Q: What does r2SCAN+rVV10 give for cubic CsF(100)/cubic SrZrO3(100)?
A: The work of separation is 1.57 J/m², the shortest distance across is 2.22 Å and the interface dipole is -1.47 eV.

Task: estimate the r2SCAN+rVV10 result for cubic VRh3(110)/rhombohedral LaAlO3(11-20) (remark: this method failed a lab check: work of separation).
Answer: work of separation 2.46 J/m²